compound	system	theory	remark	energy relative to 0.667 rock-salt SrO + 0.333 rock-salt BaO [meV per formula unit]
(111)-oriented rock-salt SrO/BaO superlattice	repeating sequence of 2 then 1 cation planes, unstressed cell	DFT (PBEsol)	not checked against measurements	35.3